Computed values

[WC] CaAg2Te2 in P-3m1 (remark: without LO-TO splitting): highest zone-center phonon = 179 cm-1
[DFT (r2SCAN)] Y4AuZn in P4/mmm (remark: without LO-TO splitting): highest zone-center phonon = 143 cm-1
[DFT (PBEsol)] SrBeSbH in P3m1 (remark: without LO-TO splitting): highest zone-center phonon = 1464 cm-1
[DFT (PBEsol)] Ta2PtGa3 in R-3m (remark: without LO-TO splitting): highest zone-center phonon = 349 cm-1